Computed values

Q: What does our DFT code (r2SCAN) give for Al-doped Ge (10^20.2 cm⁻³) grown at 720 °C (remark: an upper limit)?
A: The log₁₀ of the concentration of compensating charges in cm⁻³ is 12.

Q: What does HSE (33% exact exchange) defect energies in mass action give for GaSb, doped with 10^18.77 cm⁻³ Zn, grown at 520 °C with anion share 0.5 (remark: an upper limit)?
A: The log₁₀ of the concentration of compensating charges in cm⁻³ is 12.

Q: What does HSE (25% exact exchange, 33% in cubic BN) defect energies in mass action give for BAs, doped with 10^19.25 cm⁻³ Be, grown at 900 °C with anion share 1 (remark: an upper limit)?
A: The log₁₀ of the concentration of compensating charges in cm⁻³ is 12.

Task: estimate the VASP (PBEsol) result for Be-doped CuAlO2 (10^15 cm⁻³) grown at 850 °C with an anion share of 1 and a Cu share of 1.
Answer: log₁₀ of the concentration of compensating charges in cm⁻³ 15.32